With DD-RSH-CAM, we obtain for Al on W's site in WO3 [P21/c] (remark: this charge state isn't settled) a distance from the Al atom to its nearest neighbour, O (charge +3) of 1.72 Å, a displacement of the Al atom from the lattice site (charge +3) of 0.81 Å, a distance from the Al atom to its nearest neighbour, O (charge +2) of 1.71 Å, a displacement of the Al atom from the lattice site (charge +2) of 0.80 Å, a distance from the Al atom to its nearest neighbour, O (charge +1) of 1.74 Å and a displacement of the Al atom from the lattice site (charge +1) of 0.67 Å.
With DFT-HSE06, we obtain for Al_i in B4 ZnO (remark: this charge state isn't settled) a distance from the Al atom to its nearest neighbour, O (charge +3) of 1.75 Å.
With DD-RSH-CAM, we obtain for Al_Zr in t-ZrO2 (remark: this charge state isn't settled) a distance from the Al atom to its nearest neighbour, O (charge +3) of 1.80 Å, a displacement of the Al atom from the lattice site (charge +3) of 0.78 Å, a distance from the Al atom to its nearest neighbour, O (charge +2) of 1.79 Å, a displacement of the Al atom from the lattice site (charge +2) of 0.72 Å, a distance from the Al atom to its nearest neighbour, O (charge +1) of 1.81 Å and a displacement of the Al atom from the lattice site (charge +1) of 0.59 Å.
Calculations on Al_Li in ferroelectric NbLiO3 [R3c] with DFT-r2SCAN yield a distance from the Al atom to its nearest neighbour, O (charge +2) of 1.89 Å, a displacement of the Al atom from the lattice site (charge +2) of 0.15 Å, a distance from the Al atom to its nearest neighbour, O (charge +1) of 1.88 Å and a displacement of the Al atom from the lattice site (charge +1) of 0.16 Å.
Calculations on Al_Y in cubic Y2O3 [Ia-3] (substitutional site 8a, coordination number 6 with O ligands, mean bond length at the site 2.28 Å) with DFT-HSE06 (remark: this charge state isn't settled) yield a distance from the Al atom to its nearest neighbour, O (charge 0) of 2.04 Å, a displacement of the Al atom from the lattice site (charge 0) of 0.01 Å, a distance from the Al atom to its nearest neighbour, O (charge -1) of 1.95 Å, a displacement of the Al atom from the lattice site (charge -1) of 0.03 Å, a distance from the Al atom to its nearest neighbour, O (charge -2) of 1.84 Å and a displacement of the Al atom from the lattice site (charge -2) of 1.27 Å.
With DD-RSH-CAM, we obtain for Al_Ga in beta-Ga2O3 [C2/m] (4i site, CN = 4 (O), mean d = 1.85 Å) (remark: this charge state isn't settled) a distance from the Al atom to its nearest neighbour, O (charge +2) of 1.69 Å, a displacement of the Al atom from the lattice site (charge +2) of 0.42 Å, a distance from the Al atom to its nearest neighbour, O (charge +1) of 1.73 Å, a displacement of the Al atom from the lattice site (charge +1) of 0.23 Å, a distance from the Al atom to its nearest neighbour, O (charge 0) of 1.76 Å and a displacement of the Al atom from the lattice site (charge 0) of 0.01 Å.
Calculations on Al_i in romarchite (SnO) with r2SCAN+rVV10 yield a distance from the Al atom to its nearest neighbour, O (charge +1) of 1.86 Å.
Calculations on interstitial Al in HfZrO4 [P-1] (an ordered alloy) with DFT-r2SCAN yield a distance from the Al atom to its nearest neighbour, O (charge +3) of 1.79 Å and a distance from the Al atom to its nearest neighbour, O (charge +1) of 1.77 Å.
Calculations on interstitial Al in hexagonal La2O3 [P-3m1] with DD-RSH-CAM (remark: this charge state isn't settled) yield a distance from the Al atom to its nearest neighbour, O (charge +3) of 1.74 Å and a distance from the Al atom to its nearest neighbour, O (charge +1) of 1.80 Å.
With DFT-HSE06, we obtain for Al_Li in ferroelectric TaLiO3 (remark: this charge state isn't settled) a distance from the Al atom to its nearest neighbour, O (charge +2) of 1.90 Å and a displacement of the Al atom from the lattice site (charge +2) of 0.22 Å.
With DFT-HSE06, we obtain for Al_Dy in cubic Dy2O3 (substitutional site 8a, coordination number 6 with O ligands, mean bond length at the site 2.28 Å) a distance from the Al atom to its nearest neighbour, O (charge 0) of 2.02 Å and a displacement of the Al atom from the lattice site (charge 0) of 0.01 Å.
With DD-RSH-CAM, we obtain for Al_i in tetragonal TiPbO3 [P4mm] (remark: this charge state isn't settled) a distance from the Al atom to its nearest neighbour, O (charge +3) of 1.78 Å and a distance from the Al atom to its nearest neighbour, O (charge +2) of 1.78 Å.
Calculations on Al_i in inverse spinel SnZn2O4 [P4122] with DFT-r2SCAN (remark: the guest may have taken a host atom's site) yield a distance from the Al atom to its nearest neighbour, O (charge +3) of 1.89 Å.
Calculations on Al_i in HfO2 [Pca21] with DD-RSH-CAM yield a distance from the Al atom to its nearest neighbour, O (charge +3) of 1.80 Å, a distance from the Al atom to its nearest neighbour, O (charge +1) of 1.78 Å and a distance from the Al atom to its nearest neighbour, O (charge -1) of 1.82 Å.
With DD-RSH-CAM, we obtain for Al_Sn in cassiterite (SnO2) a distance from the Al atom to its nearest neighbour, O (charge +2) of 1.78 Å, a displacement of the Al atom from the lattice site (charge +2) of 0.37 Å, a distance from the Al atom to its nearest neighbour, O (charge 0) of 1.86 Å, a displacement of the Al atom from the lattice site (charge 0) of 0.18 Å, a distance from the Al atom to its nearest neighbour, O (charge -1) of 1.97 Å and a displacement of the Al atom from the lattice site (charge -1) of 0.00 Å.
With DFT-r2SCAN, we obtain for Al on Ba's site in rhombohedral BaTiO3 [R3m] a distance from the Al atom to its nearest neighbour, O (charge +1) of 1.82 Å and a displacement of the Al atom from the lattice site (charge +1) of 1.38 Å.